Calculated properties

Q: What does DFT-HSE06 give for BeAl2S4 (I-4, #82)?
A: The net magnetic moment μ is 0.00 Bohr magnetons per atom.

Task: estimate the DFT-r2SCAN result for HfTiO4 (Cmm2).
Answer: V/N 11.6 A^3/atom

Q: What does rev-vdW-DF2 give for SbAsO3 (Cc, #9)?
A: The formation energy per atom is -1.34 eV/atom.

Task: estimate the DFT-r2SCAN result for V2Re2NiBe7 (P-3m1, #164).
Answer: net magnetic moment μ 0.00 Bohr magnetons per atom

Task: estimate the DFT-r2SCAN result for SrAg2Tl (Imma, #74).
Answer: D_calc 8.08 g/cc, E_hull (compound itself excluded from the hull) 92 meV/atom, cohesive energy of the solid 2.61 eV/atom and density of states at the Fermi level 0.53 per eV per atom

Task: estimate the DFT-HSE06 result for Na5Sr4Nb7O24 (R3).
Answer: theoretical bandgap 4.29 eV

Task: estimate the r2SCAN, from the Fermi surface result for TiFeSn (F-43m, #216).
Answer: direction-averaged plasma frequency 3.34 eV

Q: What does Boltzmann equation in PET-MAD (on a structure that the potential relaxed and DFT didn't) give for anticotunnite disodium sulfide (temperature: 300)?
A: The MFP below which phonons contribute 50% of κ_lat at 300 K (ML potential, BTE) is 2.9 nm.

Task: estimate the DFT-HSE06 result for wulfenite (lead molybdenum oxide) (I41/a, #88).
Answer: theoretical bandgap 3.61 eV

Task: estimate the r2SCAN+rVV10 result for CsKNa2Te2 (P4mm, #99).
Answer: degree of cancellation of the positive thermal expansivity contribution by negative-γ phonon modes at T = 300 K (r2SCAN meta-GGA) 0.0 % and adiabatic temperature rise per unit pressure at 300 K from dispersion-corrected r2SCAN 23.6 K/GPa

In the lab, AgGaS2 (I-42d) shows an electronic permittivity of 5.7 (chalcopyrite).
Q: What does DFT-r2SCAN give for chalcopyrite AGS (I-42d, #122)?
A: The r2SCAN electronic dielectric constant is 6.22.

Task: estimate the isotropic Eliashberg theory in PBEsol result for ZrGa (I41/amd, #141).
Answer: isotropic Eliashberg T_c 0.0 K

Task: estimate the DFT-r2SCAN result for KIn(CO3)2 (R-3).
Answer: V/N 13.2 A^3/atom

Task: estimate the phonons alone in PBEsol, with the spins held in order, at 300 K result for TaMn2B4 (Immm).
Answer: resistivity due to electron-phonon scattering at 300 K 12.29 μΩ-cm and electron MFP for e-ph scattering ℓ_e-ph(300 K) 13.6 nm

Task: estimate the DFT-PBE result for BaPt2 (Fd-3m) (wavelength: 633, thickness: 10).
Answer: metric chroma (C*) 23, flat-surface solar absorptance 46 %, visible light transmittance of a 10 nm thick film 27 % and spectral width of the hyperbolic region 0.00 eV

Task: estimate the PBEsol, at 300 K with vibrations result for Y2PdAg2 (I4/mmm, #139).
Answer: mean atomic volume at T = 300 K from the PBEsol functional with lattice vibrations 20.89 A^3/atom